First-principles data

| Crystal | Case | Method | Remark | Result |
|---|---|---|---|---|
| α-quartz SiO2(0001) with 9.7 Q2 silanols (OH groups) per nm² | etch step (*O)2SiF2 + HF(g) + HF(g) → (*O)SiF3 + *OH + HF(g) (HF breaking the Si-O back bond, with a second HF as the proton's relay), 1.44 nm² surface cell | r2SCAN+rVV10 | - | d(Si–F) of the new bond in the product 1.58 Å; d(O–H) of the new bond in the product 0.97 Å |
| amorphous Si3N4 surface terminated with 4.3 NH2 and 4.3 NH per nm² | etch step (*N)3Si(NH2) + HF(g) + NH3(g) → (*N)3SiF + NH3(g) + NH3(g) (HF replacing NH2, with NH3 as the proton's relay), four-coordinate Si site, Si-N = 1.73/1.73/1.79/1.79 Å in the initial state, 1.73 Å bond dissociates, 1.16 nm² periodic cell | r2SCAN+rVV10 | its edge-sharing tetrahedra may be unusually reactive; one patch of a glass that a learned potential made; one site of one small amorphous model; the surface is metastable, as it has a lower form | newly formed Si–F bond distance in the product state 1.60 Å |